## Pd$_2$SrGe$_2$ (space group I4/mmm), neutral H interstitial (H$_\text{i}$), 25 atoms per supercell, pure elements as reference
PET-OMAD-S (machine-learned potential) results
formation energy E$_f$: 0.2 eV

## TaK$_3$Sb$_2$O$_9$ (space group Cmmm)
PBE results
calculated VBM–CBM gap: 0.4 eV

## rutile-type ruthenium(IV) oxide, neutral O interstitial (O$_\text{i}$), supercell of 24 atoms
r2SCAN+rVV10 results
density of states within about 0.4 eV of the Fermi energy: 0.579 states/eV per atom

## NiCoFe$_2$B$_2$ (space group Fmm2)
PBEsol results
length of lattice vector a: 4.149 angstrom
cell length b: 6.930 angstrom
lattice constant c: 7.131 angstrom
density: 8.130 g/cm3
average nearest-neighbour interatomic distance: 2.108 angstrom
shortest interatomic contact: 2.074 angstrom

## Hf$_3$Sb$_2$S$_3$ (space group P$\bar{6}$2m)
MACE-MPA-0 (machine-learned potential) results
V/N: 22 Å³/atom

## MnPdTe2 (space group P-3m1), (10-10) surface, 14.3 Å film
PBEsol results
net magnetization: 0.9 μB per atom

## ordered GaP$_{0.5}$As$_{0.5}$ (space group Pmn2$_1$), (100)-oriented surface, thickness t = 3.9 Å
PBEsol results
average nearest-neighbour interatomic distance: 2.323 angstrom
separation of the film's two opposite outermost atomic planes: 2.587 angstrom
shortest interatomic contact: 2.285 angstrom

## ordered Cd$_{0.5}$Hg$_{0.5}$Se (space group Pmn2$_1$), (100)-oriented surface, thickness t = 11.0 Å
r2SCAN results
surface formation energy: 0.2 J/m²

## wurtzite aluminum arsenide (space group P6$_3$mc), Si dopant on an Al site (SiAl), dopant: Si, 4.17%
LDA results
remark: doubtful
net spin magnetic moment per cell: 0.123 Bohr magnetons
largest on-site spin moment: 0.021 Bohr magnetons

## Zr2PtNiSn2 (space group R3m)
MACE-MPA-0 (machine-learned potential) results
V/N: 21 Å³/atom

## Ca$_4$PSbO (space group I4mm)
MACE-MPA-0 (machine-learned potential) results
c$_{44}$: 32.47 GPa

## metacinnabar (mercuric sulfide), (110)-oriented surface, thickness t = 8.3 Å
vdW-DF-cx results
remark: doubtful: it includes the strain energy of another functional's geometry
surface formation energy: 0.3 J/m²